| crystal | space group | case | functional | remark | Seebeck coefficient at 900 K and a carrier concentration of 1e+18 cm⁻³ [μV K⁻¹] | Seebeck coefficient at 900 K and a carrier concentration of 1e+19 cm⁻³ [μV K⁻¹] | Seebeck coefficient at 900 K and a carrier concentration of 1e+20 cm⁻³ [μV K⁻¹] | Seebeck coefficient at 900 K and a carrier concentration of 1e+21 cm⁻³ [μV K⁻¹] |
|---|---|---|---|---|---|---|---|---|
| ordered CdTe0.8S0.2 | R3m, No. 160 | valence-band holes | r2SCAN with spin–orbit coupling | The undoped crystal's own electrons and holes change the coefficient by 10 μV/K or more up to 10¹⁸ per cm³ at 600 K and up to 10¹⁹ at 900 K, and the second set's often at heavier doping and lower temperature too. Those values hang on the gap, and on giving electrons and holes the same relaxation time. r2SCAN usually makes a gap too narrow. HSE06 gives these bands a gap of 0.84 eV | 9 | 326 | 185 | 89 |